Simulation summary

When SiCl2OH adsorbed on Ru/Si-terminated CsCl-type RuSi(110) is calculated with optB88-vdW//rev-vdW-DF2 (remark: the same calculation in rev-vdW-DF2 missed its lab check), the formation energy w.r.t. H2O(g) + SiH4(g) + HCl(g) + H2(g) is -4.00 eV.
We ran PBEsol on HSE06 geometries on interstitial Si in 4H-SiC [P63mc] (4H polytype, charge +3, spin 1/2, about C3v symmetry, nucleus: C with 4 Si at 1.81 to 1.90 Å, 3.64 Å from the atom with the most spin, mean of 3 alike) (remark: this charge is never the stable one) and found that its isotropic HFCC for ¹³C is 4.89 MHz, its dipolar ¹³C hyperfine coupling constant T (A∥ = a_iso + 2T) is 0.47 MHz and its Voronoi atomic spin population ρ is 0.004 electrons.
We ran r2SCAN+rVV10 on one HCl molecule in glassy Si4O5N2 (transition state for passage through the bottleneck of one cell (ring of 7 Si, 1 N and 6 O), centred 2.02 Å from the nearest atom of the undeformed glass, tightest contact H to O at 2.05 Å) (remark: a learned potential made the glass; for the intact gas, which may also react with the glass) and found that its harmonic wavenumber ν̃ of the highest-frequency guest mode in a rigid glass matrix is 2860 cm⁻¹, its 2nd highest guest harmonic frequency in the frozen-host approximation is 690 cm⁻¹, its guest harm. vib. freq. (3rd highest, glass fixed) is 470 cm⁻¹, its 4th highest harmonic vibrational wavenumber of the guest in the rigid glass is 310 cm⁻¹ and its 5th highest harmonic vibrational wavenumber of the guest in the rigid glass is 230 cm⁻¹.
When the (553) surface plane of NiSi2 (fluorite structure, unreconstructed, terrace ending in a whole Si-Ni-Si layer, vicinal to (111), second lowest-energy edge termination in PBEsol at midway chemical potentials, whose least coordinated atom is Ni with 4 neighbours, with 1 fewer Si atom per period than the crystal and its terraces would have) is calculated with RPBE on rescaled PBEsol geometries (remark: not checked against measurements), the surface energy γ (chemical potentials midway between the pure elements' limits) is 1.02 J m-2.
When a Zn atom (bonded to 4 O; 3.64 Å from the defect) at an O vacancy holding one H (charge -1; as H on metal; the missing O was bonded to 2 In and 1 Zn; nearest metals In at 1.8 Å, In at 1.8 Å, Zn at 2.0 Å, Ga at 3.0 Å and Ga at 3.4 Å) in amorphous InGaZnO4 quenched at 3 K/ps is calculated with HSE06 on r2SCAN geometries (remark: such values missed their lab check; a learned potential made the glass; metals trap two of the electrons, and in HSE06 such forms are almost never as stable as charge +1), the ⁶⁷Zn quadrupole coupling constant (C_Q) is 31.1 MHz.
When an oxygen interstitial in GaN (minimum-energy configuration at every charge state) is calculated with HSE06 (remark: not checked against measurements), the transition level ε(0/2-) measured from the VBM is 2.82 eV, the linear pressure coefficient of ε(0/-2) − E_VBM is 1 meV/GPa and the pressure coefficient of the (0/-2) transition level relative to the conduction band, as depth below the CBM is 37 meV/GPa.
When gaseous RhOCl2 (name: dichlorooxorhodium) is calculated with r2SCAN-D4//ωB97X-D3(BJ) (remark: not checked against measurements; a ground state's spin is unsure), the adiabatic ionisation potential (AIP) is 10.02 eV.
We ran HSE06 on the P21/c monoclinic phase of Hf0.5Zr0.5O2 with Gd dopants on 12.5% of cation sites and Ta co-dopants on 12.5% (zero external stress, random alloy modelled by one Hf12Zr12Gd4Ta4O64 SQS) and found that its tr(ε^S)/3 (static, relative) is 19.4, its smallest principal component of the clamped static dielectric tensor is 16.0, its intermediate principal static dielectric constant at constant strain is 20.0 and its maximum principal value of the clamped static dielectric tensor (constant strain) is 22.1.
When the gas-phase dissociative electron attachment e⁻ + InMe(iBu) → InMe⁻ + iBu is calculated with ωB97M-V//ωB97X-D3(BJ) (remark: not checked against measurements), the thermochemical threshold at 0 K is 0.88 eV.
We ran LAK on r2SCAN geometries on an O atom (bonded to 1 In, 1 Ga and 2 Zn; 2.86 Å from the defect) at an O vacancy (charge 0; the missing O was bonded to 2 In, 1 Ga and 1 Zn; nearest metals Ga at 1.8 Å, In at 2.1 Å, In at 2.1 Å, Zn at 2.5 Å and Ga at 3.5 Å) in a-InGaZnO (In:Ga:Zn = 5:1:3) (remark: such values missed their lab check; a learned potential made the glass) and found that its ¹⁷O quadrupole coupling constant (C_Q) is -3.04 MHz.
We ran B2GP-PLYP-D3(BJ)//ωB97X-D3(BJ) on the gas-phase dissociative electron attachment e⁻ + SnF2(NH2) → SnF(NH2)⁻ + F (remark: not checked against measurements) and found that its thermochemical threshold at 0 K is 2.32 eV.
We ran PW6B95-D3(BJ)//ωB97X-D3(BJ) (ωB97X-V for some structures) on the gas-phase reaction MoCl5 + Si(NH2)4 → Mo(NHSi(NH2)3)Cl4 + HCl (second reactant: a molecular model of an amino group; surface modeled: silicon nitride) (remark: not checked against measurements; the new group bends back onto the metal, which a surface may not allow) and found that its molar reaction enthalpy Δ_rH at T = 298 K is -64.7 kJ/mol.